Computed values

1. low-density amorphous InGaZnO4 (5.24 g/cm³), O atom (bonded to 2 In and 1 Zn at 1.87 to 2.16 Å), defect-free, melt-quenched sample 7: HSE06 on r2SCAN geometries (remark: such values missed their lab check; a learned potential made the glass) ¹⁷O quadrupole coupling constant (C_Q) 4.80 MHz
2. hydroxyl-terminated α-Al2O3(0001) (15.3 μ-OH/nm²), band of the Mo-F stretch of F bonded to Mo (one mode per cell) at the reacting site after the step O-MoF5* + H2O → O-MoF4(OH)* + HF (earlier: MoF6 binds at O-H and loses F as HF), A_cell = 1.4 nm²: rev-vdW-DF2 (remark: such values missed their lab check in r2SCAN+rVV10; the product may have lower forms) wave number (harmonic) 667 cm⁻¹
3. C2H4 adsorbed on Ru(10-11): detailed balance with unit sticking on r2SCAN+rVV10//rev-vdW-DF2 (remark: the same calculation in rev-vdW-DF2 missed its lab check on binding energies) log10 of the desorption rate constant in s⁻¹ at 200 °C -3.4, log10 of the desorption rate constant in s⁻¹ at 300 °C 0.1, log10 of the desorption rate constant in s⁻¹ at 400 °C 2.6
4. a free-standing (011) film of 8 cation layers cut from polar orthorhombic (Pca21) HfO2, polar axis c, in-plane lattice relaxed, with areas as cut, bare, faces named by its polarization as cut: one-shot HSE06 on r2SCAN+rVV10 orbitals and geometries (remark: not checked against measurements; the film left that phase as it relaxed, and what it became depends on the search) surface excess energy per unit area relative to the parent crystal, averaged over both sides 0.970 J/m2, energy measured from that of the bulk P21/c monoclinic structure 353.0 meV per cation
5. amorphous SiO2 with 4.1 OH per nm², carrying the product of O-H* + RuCp2 → O-Ru(C5H5)* + CpH, H2 adsorbed, slab cell with a surface area of 1.45 nm²: transition-state theory on ωB97M-V//r2SCAN+rVV10 (remark: not checked against measurements; one patch of a glass that a learned potential made; the precursor's own reaction is doubtful; the slab has a lower form) Ea(molecular desorption, 250 °C) in the Arrhenius rate law 0.30 eV, decadic logarithm of the molecular desorption rate constant in s⁻¹ at 150 °C 11.7, decadic logarithm of the molecular desorption rate constant in s⁻¹ at 250 °C 12.3, decadic logarithm of the molecular desorption rate constant in s⁻¹ at 350 °C 12.8, decadic logarithm of the molecular desorption rate constant in s⁻¹ at 450 °C 13.1
6. diffusion of the pair of substitutional Ge and a vacancy on Si sites along the Σ5 (310)[001] symmetric tilt grain boundary in diamond-cubic Si, with charge 0: HSE06 (remark: not checked against measurements; not relaxed in its magnetic state) migration barrier along [001] 2.69 eV, lowest-direction migration energy relative to bulk 1.97 eV, migration barrier in the easiest direction minus the bulk's, plus the segregation energy 0.15 eV
7. the reaction Mo(CH3)* → Mo* + CH3* on Mo(321): r2SCAN+rVV10//rev-vdW-DF2 (remark: this method puts whole depositions too far uphill) reaction energy with each species adsorbed separately -0.15 eV
8. fluorinated (-111) facet of m-HfO2 carrying 18.3 F per square nanometre, reaction Hf(OCH3)2* + 2 F* → Hf vacancy + HfF2(OCH3)2(g) at a top Hf atom (originally bonded to already come out onto the surface, 6.3 Å from its site, and has 6 F), rebuilt surface geometry, in-plane cell area 1.31 nm²: RPBE//r2SCAN+rVV10 (remark: not checked against measurements; includes a rearrangement of the surface; the surface has many rebuilt forms, and lower ones may exist; the surface is metastable, as it has a lower form) energy to desorb the etch product -0.19 eV